Calculated properties

r2SCAN gives CaSc2Zr3N6 (C2/m) a bandwidth of hyperbolic dispersion of 0.00 eV and an interband ε2 averaged over 800–2500 nm of 3.4.
r2SCAN+rVV10 gives rhombohedral niobium(IV) sulfide (NbS2) (R-3m) a bandwidth of hyperbolic dispersion of 0.26 eV and an interband ε2 averaged over 800–2500 nm of 8.3.
r2SCAN gives tetragonal BaRhIrGa2 (P4/nmm) a bandwidth of hyperbolic dispersion of 0.00 eV and an interband ε2 averaged over 800–2500 nm of 31.
r2SCAN predicts that tetragonal YAu4In (P4/mmm) has a bandwidth of hyperbolic dispersion of 0.00 eV and an interband ε2 averaged over 800–2500 nm of 46.
r2SCAN predicts that Ta3Mo5 (Immm) has a bandwidth of hyperbolic dispersion of 0.00 eV and an interband ε2 averaged over 800–2500 nm of 37.
r2SCAN gives orthorhombic Ti6SiN4 (Cmcm) a bandwidth of hyperbolic dispersion of 0.00 eV and an interband ε2 averaged over 800–2500 nm of 42.
r2SCAN+rVV10 predicts that orthorhombic Ba2GaSb2 (Ibam) has a bandwidth of hyperbolic dispersion of 0.19 eV and an interband ε2 averaged over 800–2500 nm of 8.5.
r2SCAN gives orthorhombic Au8Al2Si (Immm) a bandwidth of hyperbolic dispersion of 0.00 eV and an interband ε2 averaged over 800–2500 nm of 43.
r2SCAN gives tetragonal CaY2Au3 (P4/mmm) a bandwidth of hyperbolic dispersion of 0.00 eV and an interband ε2 averaged over 800–2500 nm of 23.
r2SCAN gives orthorhombic LaCuSi2 (Cmcm) a bandwidth of hyperbolic dispersion of 0.00 eV and an interband ε2 averaged over 800–2500 nm of 37.
r2SCAN gives Zr6CoP2 (P-62m) a bandwidth of hyperbolic dispersion of 0.00 eV and an interband ε2 averaged over 800–2500 nm of 42.
r2SCAN gives hexagonal Zr9Mo4Si (P63/mmc) a bandwidth of hyperbolic dispersion of 0.00 eV and an interband ε2 averaged over 800–2500 nm of 51.
r2SCAN predicts that NiAs-type RhBi has a bandwidth of hyperbolic dispersion of 0.00 eV and an interband ε2 averaged over 800–2500 nm of 29.
r2SCAN gives monoclinic Zr5Sb (C2/m) a bandwidth of hyperbolic dispersion of 0.00 eV and an interband ε2 averaged over 800–2500 nm of 48.
r2SCAN gives orthorhombic MgGa4 (Imma) a bandwidth of hyperbolic dispersion of 0.00 eV and an interband ε2 averaged over 800–2500 nm of 84.
r2SCAN predicts that rhombohedral Y2Ni2Zn15 (R-3m) has a bandwidth of hyperbolic dispersion of 0.00 eV and an interband ε2 averaged over 800–2500 nm of 52.
r2SCAN gives BaCu4As2 (Cmmm) a bandwidth of hyperbolic dispersion of 0.00 eV and an interband ε2 averaged over 800–2500 nm of 7.9.
r2SCAN gives orthorhombic NiPd3 (Pmm2) a bandwidth of hyperbolic dispersion of 0.00 eV and an interband ε2 averaged over 800–2500 nm of 53.
r2SCAN gives orthorhombic La6Ge2Si (Immm) a bandwidth of hyperbolic dispersion of 0.00 eV and an interband ε2 averaged over 800–2500 nm of 38.
r2SCAN gives LaY2Mg3Ir3 (Amm2) a bandwidth of hyperbolic dispersion of 0.00 eV and an interband ε2 averaged over 800–2500 nm of 40.
r2SCAN predicts that tetragonal YCo2SiB (I4mm) has a bandwidth of hyperbolic dispersion of 0.00 eV and an interband ε2 averaged over 800–2500 nm of 22.
r2SCAN predicts that orthorhombic LaMgInSn (Pmmm) has a bandwidth of hyperbolic dispersion of 0.00 eV and an interband ε2 averaged over 800–2500 nm of 33.
r2SCAN gives orthorhombic IrCu4Zn3 (Immm) a bandwidth of hyperbolic dispersion of 0.00 eV and an interband ε2 averaged over 800–2500 nm of 40.
r2SCAN gives tetragonal Mg2Ir2Ga (P4/mbm) a bandwidth of hyperbolic dispersion of 0.48 eV and an interband ε2 averaged over 800–2500 nm of 5.4.
r2SCAN gives tetragonal ZrTi2Nb (P4/mmm) a bandwidth of hyperbolic dispersion of 0.00 eV and an interband ε2 averaged over 800–2500 nm of 48.
r2SCAN predicts that hexagonal ScCuZn (P-6m2) has a bandwidth of hyperbolic dispersion of 0.00 eV and an interband ε2 averaged over 800–2500 nm of 44.
r2SCAN gives CoNi2As4 (C2/m) a bandwidth of hyperbolic dispersion of 0.00 eV and an interband ε2 averaged over 800–2500 nm of 40.
r2SCAN gives monoclinic YCuZn11 (C2/m) a bandwidth of hyperbolic dispersion of 0.00 eV and an interband ε2 averaged over 800–2500 nm of 42.
r2SCAN predicts that tetragonal Co2GaAl (P4/mmm) has a bandwidth of hyperbolic dispersion of 0.00 eV and an interband ε2 averaged over 800–2500 nm of 21.
r2SCAN predicts that ZrAgZn (P-6m2) has a bandwidth of hyperbolic dispersion of 0.00 eV and an interband ε2 averaged over 800–2500 nm of 37.
r2SCAN predicts that tetragonal Nb3Mo2Ru (P4/mmm) has a bandwidth of hyperbolic dispersion of 0.00 eV and an interband ε2 averaged over 800–2500 nm of 48.
r2SCAN gives BaZnIn (P-6m2) a bandwidth of hyperbolic dispersion of 0.13 eV and an interband ε2 averaged over 800–2500 nm of 31.